We ran LAK ΔSCF on r2SCAN geometries on an O atom (neighbours In at 2.06 Å (which has 6 O), In at 2.09 Å (5 O), In at 2.09 Å (5 O); 2.43 Å from the defect) at an O vacancy holding two H (charge 0; as two H on metals; the missing O was bonded to 4 In; nearest metals In at 1.8 Å, In at 2.4 Å, In at 2.5 Å, In at 3.1 Å and In at 3.7 Å) in amorphous In2O3 (remark: not checked against measurements; a learned potential made the glass) and found that its core-level O 1s binding-energy shift (relative to its element's mean in the defect-free film) is -0.17 eV.
We ran r2SCAN+rVV10//rev-vdW-DF2 on the reaction SiClN(CH3)2* → N(CH3)2* + SiCl* on Si-terminated hexagonal MoSi2(10-11) (remark: not checked against measurements) and found that its reaction energy (each species adsorbed separately) is -0.07 eV.